DFT results

At the r²SCAN level, tetragonal CaCo2Si2N in I4/mmm (remark: metallic, and in good metals electrons carry most of the heat) shows a B/G of 2.40, a longitudinal acoustic velocity of 7.16 km/s, a speed of sound (transverse waves) of 3.70 km/s, a Debye velocity of 4.15 km/s, a θ_Debye of 518 K and a minimal lattice thermal conductivity (k_min) of 1.4 W/m-K.
At the r²SCAN level, monoclinic intermetallic LaCoZn in C2/m shows a ΔHf of -0.17 eV per atom.
According to r²SCAN, rhombohedral intermetallic Y2Co7 in R-3m has a logarithmic volume derivative of the magnetic moment of 0.77 and a B of 128 GPa.
At the r2SCAN+rVV10 level, orthorhombic Sr3Sb4S9 in Pna2_1 shows a B/G of 1.58, a longitudinal acoustic velocity of 3.97 km/s, a speed of sound (transverse waves) of 2.32 km/s, a Debye velocity of 2.58 km/s, a θ_Debye of 262 K and a minimal lattice thermal conductivity (k_min) of 0.56 W/m-K.
According to r2SCAN+rVV10, monoclinic barium silver tantalum sulfide BaAgTaS4 in P2_1/m has a linear pressure coefficient of Eg of -65.6 meV/GPa, a theoretical hydrostatic deformation potential of the gap (dE_g/dlnV) of 1.72 eV, a theoretical volume deformation potential of the minimum direct band gap of -0.12 eV and a B of 26.2 GPa.
At the r²SCAN level, hexagonal Y3AgSiSe7 in P6_3 shows a ΔHf of -1.50 eV per atom.
According to r2SCAN+SOC, hexagonal actinium bromide AcBr3 in P6_3/m has a magnitude of the valence-band spin splitting of 0.00 meV, a spin-splitting parameter α of the valence band of 0.00 eV Å, a conduction-band spin splitting Δc of 0.00 meV and a conduction-band spin-splitting coefficient α of 0.00 eV Å.
According to r²SCAN, monoclinic intermetallic Ba2AgAuZn in P2_1/m has a Bader volume averaged over Ba sites of 33.3 Å3, a Bader volume averaged over Ag sites of 38.1 Å3, a Bader volume averaged over Au sites of 32.8 Å3 and a Bader volume averaged over Zn sites of 21.6 Å3.
At the r2SCAN+rVV10 shifted to the HSE06 gap level, rhombohedral ordered RbMg0.5Zn0.5Cl3 in R-3m shows a threshold energy for direct absorption of 1 per micrometer of 5.47 eV, a theoretical offset of the absorption onset above the band gap of 0.41 eV, a threshold energy for direct absorption of 10 per micrometer of 6.71 eV, an α_dir(589 nm) of 0.00 per μm and an ideal solar conversion efficiency of a 0.5 micron thick PV cell without phonon-assisted absorption of 0.0 %.
At the r²SCAN level, Ca5CuIn4 in P4/mmm shows a density of states at the Fermi level of 0.48 per eV per atom.
At the r2SCAN+U level, rhombohedral SrNi2(PO4)2 in R-3 shows a Bader volume averaged over Sr sites of 17.5 Å3, a Bader volume averaged over Ni sites of 8.3 Å3, a Bader volume averaged over P sites of 2.8 Å3 and a Bader volume averaged over O sites of 13.3 Å3.
According to r²SCAN, rhombohedral barium rhodium oxide Ba6Rh5O15 in R32 has a bulk modulus of 93 GPa.